According to DFT-PBEsol, As at the Σ3 symmetric tilt boundary with (111) boundary plane and [1-10] tilt axis in fcc Cu (area per solute atom of 0.66 nm²) (remark: the same calculation in r2SCAN missed its lab check) has a min E_seg vs. substitutional solute in bulk Cu (E_seg < 0: segregation favored) of -0.02 eV.